## AlGaTiO5 (aluminum gallium titanium oxide) (Cmc2_1)
r2SCAN results
mean Ga–neighbor distance (6 nearest neighbors): 2.005 Å

## Ga2GeO5 (C2/c)
r2SCAN results
mean Ga–neighbor distance (6 nearest neighbors): 1.993 Å

## ordered Ga0.6Al0.4As (C2/m)
r2SCAN results
mean Ga–neighbor distance (6 nearest neighbors): 2.675 Å

## InGaLu2O6 (C2/m)
HSE06 results
mean Ga–neighbor distance (6 nearest neighbors): 2.046 Å
mean In–neighbor distance (6 nearest neighbors): 2.164 Å

## Y2Sc6AlGaN10 (C2)
HSE06 results
mean Ga–neighbor distance (6 nearest neighbors): 2.270 Å
mean Al–neighbor distance (6 nearest neighbors): 2.178 Å

## ScTiNi4AlGa (Imm2)
r2SCAN results
mean Ga–neighbor distance (6 nearest neighbors): 2.412 Å

## ScGaAl8N10 (C2/m)
HSE06 results
mean Ga–neighbor distance (6 nearest neighbors): 2.077 Å
mean Sc–neighbor distance (6 nearest neighbors): 2.136 Å

## PbInGaO4 (lead indium gallium oxide) (Imma)
HSE06 results
mean Ga–neighbor distance (6 nearest neighbors): 2.029 Å